Calculated properties

Compound, Space group, Case, expt., Functional, Remark, EA [eV]
In4GaNAs4, I-4, "(100) surface, 18.2 Å film", -, r2SCAN+D4, -, 4.37
(11-20) Cd4MgSe2Te3 surface, R3m, slab thickness = 8.9 Å, -, optB86b-vdW, -, 4.23
ordered Sn0.5Ge0.5Se2, P2/m, "free-standing 2D crystal, thickness of 2 layers", -, DFT-LDA, -, 5.73
(0 1 0) CrLaOSe2 surface, C2/m, slab thickness = 5.8 Å, -, HSE06 hybrid DFT, -, 3.06
TiS, I41md, "(100) surface, 11.2 Å film", -, r2SCAN meta-GGA, -, 4.37
SrAg2S2, P-3m1, "(0001) surface, 20.7 Å film", -, DFT-LDA, -, 4.44
(1 1 0) AgAsO3 surface, C2/m, slab thickness = 4.1 Å, -, TASK, -, 3.57
VSe2, -, free-standing 2D crystal, -, HSE06 hybrid DFT, -, 4.96
SrGeF, -, "(11-20) film, about 8 Å thick (on the ordered crystal's own axes), with Sn for the outermost Ge", -, rMS-RPBEl, -, 3.04
(0 1 0) ordered PbSe0.6Te0.4 surface, Immm, slab thickness = 9.4 Å, -, r2SCAN meta-GGA, -, 3.71
(11-20) CuNiF6 surface, R-3, slab thickness = 9.7 Å, -, HSEsol, doubtful: this k-mesh is coarse for a metal, 8.73
TiCl2, R3m, "sheet, 4 layers", -, TASK, -, 3.14
(11-20) HgSnS2 surface, P-3m1, slab thickness = 3.6 Å, -, r2SCAN meta-GGA, -, 3.67
(0 1 0) ordered InP0.8Sb0.2 surface, Cm, slab thickness = 8.5 Å, -, GGA-PBEsol, -, 3.92
SrMg2P2O8, P-3, "(10-11) surface, 11.8 Å film", -, r2SCAN+rVV10, -, 1.83
Ge3AsP2, C2/m, "free-standing 2D crystal, 1 ML", -, DFT-LDA, -, 3.94
Sn4GeS5Se5, -, free-standing 2D crystal, -, DFT-LDA, doubtful, 5.91
(0 1 0) Cu2MgSiSe3Te surface, Cm, slab thickness = 4.1 Å, -, optPBE-vdW, -, 3.98
(1 0 0) ramsdellite TiO2 surface, Pnma, slab thickness = 18.8 Å, TiO2 (phase not stated): electron affinity = 4.1 eV (from conduction band minimum versus vacuum), OFR2, -, 5.01
In3Ga2P3Sb2, Cm, "(010) surface, 8.4 Å film", -, GGA-PBEsol, -, 4.00
(1 0 0) ordered PbSe0.5Te0.5 surface, I41/amd, slab thickness = 9.4 Å, -, HISS+SOC, -, 4.44
(0 0 1) ZnRbI3 surface, C2/m, slab thickness = 17.5 Å, -, r2SCAN meta-GGA, -, 2.27
SnGe3, Imm2, "(110) surface, 11.9 Å film, hydrogen-capped", -, r2SCAN meta-GGA, -, 3.80
InSe3, P1, "free-standing 2D crystal, 1 ML", -, r2SCAN+D3(BJ), doubtful, 4.08